First-principles data

intermetallic TiRuIrAl (F-43m) / DFT (PBEsol) / longitudinal speed of sound in a polycrystal 6.271 km/s / transverse speed of sound in a polycrystal 3.580 km/s / elastic Debye temperature 494.4 K
TiRhAs (F-43m) / PET-OMAD-S (machine-learned potential) / longitudinal speed of sound in a polycrystal 5.742 km/s / transverse speed of sound in a polycrystal 2.723 km/s / elastic Debye temperature 358.2 K
Mg<sub>2</sub>Cd<sub>2</sub>Hg<sub>2</sub>Te<sub>5</sub>S (C2) / DFT (PBEsol) / longitudinal speed of sound in a polycrystal 3.222 km/s / transverse speed of sound in a polycrystal 1.538 km/s / elastic Debye temperature 162.2 K
intermetallic La<sub>2</sub>Ir<sub>2</sub>Ni (Immm) / DFT (PBEsol) / longitudinal speed of sound in a polycrystal 3.688 km/s / transverse speed of sound in a polycrystal 1.503 km/s / elastic Debye temperature 185.6 K
intermetallic Fe<sub>7</sub>Mn (Im-3m) / SevenNet-0 (machine-learned potential) / longitudinal speed of sound in a polycrystal 4.705 km/s / transverse speed of sound in a polycrystal 2.614 km/s / elastic Debye temperature 387.2 K
ZrMnCoGe (zirconium manganese cobalt germanide) (F-43m) / DFT (PBEsol) / longitudinal speed of sound in a polycrystal 6.018 km/s / transverse speed of sound in a polycrystal 3.162 km/s / elastic Debye temperature 444.6 K
Zr2MnVPt4 (Cmmm) / DFT (PBEsol) (remark: doubtful) / longitudinal speed of sound in a polycrystal 4.621 km/s / transverse speed of sound in a polycrystal 2.443 km/s / elastic Debye temperature 324.6 K
ZnHgS2 (Pmn21) / DFT (PBEsol) / longitudinal speed of sound in a polycrystal 3.575 km/s / transverse speed of sound in a polycrystal 1.636 km/s / elastic Debye temperature 192.5 K
antiperovskite Sc3AlC (Pm-3m) / r2SCAN meta-GGA / longitudinal speed of sound in a polycrystal 8.467 km/s / transverse speed of sound in a polycrystal 5.350 km/s / elastic Debye temperature 664.5 K
MgZnSi2Sb3P (P1) / DFT (PBEsol) / longitudinal speed of sound in a polycrystal 4.635 km/s / transverse speed of sound in a polycrystal 2.506 km/s / elastic Debye temperature 281.3 K
Hf5InN4 (Pm) / r2SCAN+D3(BJ) / longitudinal speed of sound in a polycrystal 5.086 km/s / transverse speed of sound in a polycrystal 2.930 km/s / elastic Debye temperature 401.9 K
intermetallic Ti<sub>2</sub>TaAl<sub>3</sub> (Cmmm) / DFT (PBEsol) / longitudinal speed of sound in a polycrystal 6.202 km/s / transverse speed of sound in a polycrystal 3.547 km/s / elastic Debye temperature 466.6 K